Simulation summary

DFT-PBEsol run on diffusion of the Sc self-interstitial along the Σ5 (310)[001] symmetric tilt grain boundary in L12 Al3Sc (remark: not checked against measurements; the defect's lowest form includes an antisite, and might come apart) finished: segregation energy from the same defect in bulk Al3Sc (negative if bound) = -3.47 eV
RPBE run on diffusion of the Al self-interstitial along the coincidence interface of Al3Sc(111) with O-terminated α-quartz SiO2(0001), matched at 3:4 surface cells, rotated by 30°, SiO2 strained by 1.7% and 1.7% (remark: the same calculation in r2SCAN missed its lab check; an idealized interface; a lower structure may exist) finished: segregation energy from the same defect in bulk Al3Sc (negative if bound) = -2.51 eV
DFT-PBEsol run on diffusion of the interstitial H along the coincidence interface of Al3Sc(111) with Ti-terminated TiN(111), 1:4 heterointerface supercell, azimuthal angle 0°, misfit strain of -3.4% and -3.4% accommodated in TiN (remark: the same calculation in r2SCAN missed its lab check; an idealized interface) finished: segregation energy from the same defect in bulk Al3Sc (negative if bound) = -1.31 eV
RPBE run on diffusion of the Sc self-interstitial along the coincidence interface of Al3Sc(111) with Si-terminated 3C-SiC(111), 4:13 heterointerface supercell, azimuthal angle 13.9°, misfit strain of 4.1% and 4.1% accommodated in SiC (remark: the same calculation in r2SCAN missed its lab check; an idealized interface; the defect's lowest form includes an antisite, and might come apart) finished: segregation energy from the same defect in bulk Al3Sc (negative if bound) = -2.16 eV